Simulation summary

According to DFT (LDA), ZrTa4 [P-1] has an electronic DOS in a window of about ±0.4 eV centered on the Fermi energy of 1.389 states/eV per atom. According to revTPSS, Al9Sc2Zr [P-3m1] has an electronic DOS in a window of about ±0.4 eV centered on the Fermi energy of 0.340 states/eV per atom. According to r2SCAN+D3(BJ), In2Sn5TiO2 [I4/mmm] has an electronic DOS in a window of about ±0.4 eV centered on the Fermi energy of 0.473 states/eV per atom. At the SOGGA level, Sc3In2P2N3 [C2/m] shows an electronic DOS in a window of about ±0.4 eV centered on the Fermi energy of 0.198 states/eV per atom. At the r2SCAN+D3(BJ)-ATM level, Y3Zn2CdIn6 [C2/m] (-1% uniaxial strain along [010]) shows an electronic DOS in a window of about ±0.4 eV centered on the Fermi energy of 0.325 states/eV per atom, a total energy per atom referenced to zero strain of 0.779 meV/atom and a σ_uniaxial (tensile > 0) of -1.208 GPa. At the HSE06+D3(BJ) level, ordered Sr0.5Ca1.5P [R-3m] shows an electronic DOS in a window of about ±0.4 eV centered on the Fermi energy of 0.415 states/eV per atom, an arithmetic mean of the Voigt and Reuss shear moduli of 12.35 GPa, a modulus of elasticity (Hill average) of 31.32 GPa, an elastic stiffness coefficient c11 of 60.52 GPa, an elastic stiffness coefficient c12 of 18.79 GPa and an elastic stiffness coefficient c13 of 8.01 GPa. According to MS2, AuAl [P4/nmm] has an electronic DOS in a window of about ±0.4 eV centered on the Fermi energy of 0.277 states/eV per atom. At the DFT (LDA) level, Pt3SnZrSe10 [P3m1] (under 1.5 GPa) shows an electronic DOS in a window of about ±0.4 eV centered on the Fermi energy of 0.219 states/eV per atom. At the DFT-PBEsol level, MnP-type PtGe [Pnma] shows an electronic DOS in a window of about ±0.4 eV centered on the Fermi energy of 0.271 states/eV per atom and an ω_max(Γ) of the simulation cell of 250.6 cm^-1. According to DFT-PBEsol, Al3CoFe5Si3 [Imm2] has an electronic DOS in a window of about ±0.4 eV centered on the Fermi energy of 0.657 states/eV per atom, an arithmetic mean of the Voigt and Reuss shear moduli of 140.7 GPa, a modulus of elasticity (Hill average) of 351.7 GPa, an ω_max(Γ) of the simulation cell of 413.5 cm^-1, a formation energy referenced to the Fm-3m phases of Co2AlSi and Fe2AlSi of -21.06 meV/atom and a polycrystalline Poisson's ratio ν (Hill average) of 0.249. At the DFT (LDA) level, Au6Mg3Ca2Li [Cmmm] shows an electronic DOS in a window of about ±0.4 eV centered on the Fermi energy of 0.345 states/eV per atom. According to DFT (LDA), Sn3Pb2HgTe6 [C2/m] has an electronic DOS in a window of about ±0.4 eV centered on the Fermi energy of 0.314 states/eV per atom.